Computed values

B1 Cl2 O3 Rb1 Zn2 (R32, #155) was studied in DFT (r2SCAN), where its mean electron mass equals 0.49 electron masses.
B2 N1 P1 (Cmm2, #35) was studied in PBE+D3, where its mean electron mass equals 0.43 electron masses.